Calculated properties

Task: estimate the rev-vdW-DF2 result for the surface reaction MoBr4* + H* ⟶ MoBr3* + HBr* over Si-terminated Mo3Si(110) with 14.8 nm⁻² of preadsorbed H (surface cell area 1.35 nm²) (remark: the barrier may be too high, as the path starts above the reactants' lowest state; the layer rearranges into a higher form than its reference, and a lower one may exist).
Answer: breaking Mo-Br bond distance at the TS 4.00 Å, Br–H distance in the transition state, forming bond 1.87 Å, imaginary frequency of the transition state (magnitude, rigid slab) 648 cm-1, net Bader charge of the adsorbate at the transition state -1.01 e and ZPE difference between transition state and initial state -0.11 eV